Calculated properties

| compound | space group | functional | result | expt. |
|---|---|---|---|---|
| Ni2CuAl | P4/mmm | PBEsol | c13 163.3 GPa; c33 236.4 GPa; c44 142.2 GPa; isotropic Poisson ratio (VRH) 0.293; longitudinal wave speed cL in a polycrystal 6.300 km s⁻¹; shear sound speed (polycrystalline) 3.409 km s⁻¹ | - |
| tetragonal UAsSe | I4/mmm | r2SCAN | c13 49.11 GPa; c33 135.1 GPa; c44 45.61 GPa; maximum atom-resolved spin moment 2.384 Bohr magnetons; isotropic Poisson ratio (VRH) 0.246; longitudinal wave speed cL in a polycrystal 4.027 km s⁻¹ | UAsSe (ZrSiS type, P4/nmm): ordered moment 1.5 μB (for U) |